Calculated properties

Compound & Symmetry & Method & V/N [Å^3/atom] \\
\hline
WMoIrAg & Pmm2 & r2SCAN+SOC & 15.5 \\
Sn$_{4}$Cu & Ccce, orthorhombic & PET-OMAD-S (machine-learned potential) & 23.3 \\